DFT (r2SCAN) run on wurtzite AlN [P63mc], Zr on Al's site next to interstitial N, charge 0 finished: net Bader charge of one nitrogen atom located 1.0 Å from the centre of the defect = -1.43 e, net Bader charge of one nitrogen atom located 1.5 Å from the centre of the defect = -1.44 e, net Bader charge of one nitrogen atom located 2.3 Å from the centre of the defect = -2.24 e, net Bader charge of one aluminum atom located 2.4 Å from the centre of the defect = 2.43 e, net Bader charge of one nitrogen atom located 2.4 Å from the centre of the defect = -2.20 e, net Bader charge of one aluminum atom located 2.5 Å from the centre of the defect = 2.39 e
r2SCAN on r2SCAN+rVV10 geometries run on hydroxylated monoclinic ZrO2(-111), with 4.5 bridging OH per nm², N atom (bonded to N) of intact adsorbed N2O, coverage 0.75 per nm² finished: N Bader charge (ground state) = 0.47 e
DFT (r2SCAN) run on wurtzite gallium mononitride [P63mc, No. 186], Li_Ga–H_i complex, charge -1 finished: net Bader charge of one nitrogen atom located 1.9 Å from the centre of the defect = -1.49 e, ⟨q_Bader⟩ over 3 N atoms at 2.1 Å from the defect centre = -1.67 e, ⟨q_Bader⟩ over 3 Ga atoms at 3.1 Å from the defect centre = 1.62 e, ⟨q_Bader⟩ over 5 Ga atoms at 3.2 Å from the defect centre = 1.61 e, ⟨q_Bader⟩ over 3 Ga atoms at 3.4 Å from the defect centre = 1.59 e, net Bader charge of one nitrogen atom located 3.4 Å from the centre of the defect = -1.63 e
r2SCAN on r2SCAN+rVV10 geometries run on hydroxylated α-Al2O3(0001), with 15.3 bridging OH per nm², N atom (in a molecule with no bond to the surface; bonded to C and Mo; one of 2 alike) of intact adsorbed Mo(NtBu)2(NMe2)2, coverage 0.73 per nm² finished: N Bader charge (ground state) = -1.18 e, Bader charge on core-ionised N, counting the hole's positive charge = -1.10 e, Bader electron gain ΔN of the adsorbate in response to core ionization (overestimates the transferred charge) = 0.06
DFT (r2SCAN) run on sandwich of non-crystalline Ta2O5 between TiN(001) slabs (oxygen content raised by 5.2 atoms per nm²), N atom (bonded to 4 Ti at 2.08 to 2.17 Å and 1 Al at 2.09 Å; bonded to the added Al; in the electrode's outer plane) at Al on Ti's site (0.3 Å outside the electrode's outer plane) in a stack (remark: one small model of the interface) finished: N Bader charge (ground state) = -1.79 e
r2SCAN on r2SCAN+rVV10 geometries run on α-cristobalite SiO2(101) with 4.9 single silanols per nm², N atom (in C2H7Cl2HfN2; bonded to N, 2 C and Hf) of the adsorbed product of the step O-HfCl3* + Me2NNH2 → O-HfCl2(NHNMe2)* + HCl (earlier: HfCl4 binds at O-H and loses Cl as HCl), coverage 0.61 per nm² (remark: the product may have lower forms) finished: N Bader charge (ground state) = -0.81 e, Bader charge on core-ionised N, counting the hole's positive charge = -0.90 e, Bader electron gain ΔN of the adsorbate in response to core ionization (overestimates the transferred charge) = 0.11
DFT (r2SCAN) run on h-boron nitride, Al_B–Si_B complex, at the measured lattice, charge +1 finished: net Bader charge of one nitrogen atom located 0.9 Å from the centre of the defect = -2.28 e, net Bader charge of one nitrogen atom located 2.0 Å from the centre of the defect = -2.26 e, net Bader charge of one nitrogen atom located 2.1 Å from the centre of the defect = -2.25 e, net Bader charge of one boron atom located 2.3 Å from the centre of the defect = 2.23 e, ⟨q_Bader⟩ over 2 N atoms at 2.8 Å from the defect centre = -2.25 e, net Bader charge of one nitrogen atom located 3.0 Å from the centre of the defect = -2.28 e
r2SCAN on r2SCAN+rVV10 geometries run on bare Ge(100), with buckled dimers (p(2×2)), N atom (in C6H18N3Zr; bonded to 2 C and Zr; one of 2 alike) of the adsorbed product of the step Zr(NMe2)4 → Zr(NMe2)3* + NMe2*, coverage 0.78 per nm² (remark: the product may have lower forms) finished: N Bader charge (ground state) = -1.29 e, Bader charge on core-ionised N, counting the hole's positive charge = -1.21 e, Bader electron gain ΔN of the adsorbate in response to core ionization (overestimates the transferred charge) = 0.36, spread of initial-state N 1s binding-energy shifts over like sites (maximum minus minimum) = 0.10 eV
DFT (r2SCAN) run on β-trisilicon tetranitride, C_Si–Hf_Si complex, charge 0, atom: N with 1 C at 1.35 Å, 1 Si at 1.72 Å and 1 Hf at 2.04 Å, 1.3 Å from the defect finished: net Bader charge on N in the ground state = -1.78 e, N Bader charge variation ΔQ with respect to the perfect lattice = 0.53 e
r2SCAN on r2SCAN+rVV10 geometries run on bare (110) face of In0.5Ga0.5As, N atom (bonded to 2 C, and to Ga of the surface) of intact adsorbed pyridine, coverage 0.69 per nm² (remark: the alloy is an ordered stand-in) finished: N Bader charge (ground state) = -1.37 e